Simulation summary

Task: estimate the HSE result for Tc substituting for In in bixbyite indium sesquioxide (space group Ia-3) (charge +2, spin 1, on the In site with 6 O at a mean 2.19 Å, about C2 symmetry, nucleus: Tc with 6 O at 1.90 to 2.13 Å, part of the defect and with the most spin) (remark: not checked against measurements).
Answer: quadrupole coupling constant CQ of ⁹⁹Tc 41.3 MHz and electric field gradient asymmetry parameter 0.05

Q: What does PBEsol on HSE06 geometries give for Tc substituting for Si in β-trisilicon tetranitride (charge +1, spin 1, about Cs symmetry, nucleus: Tc with 4 N at 1.83 to 1.92 Å, part of the defect and with the most spin) (remark: not checked against measurements)?
A: The quadrupole coupling constant CQ of ⁹⁹Tc is 19.8 MHz.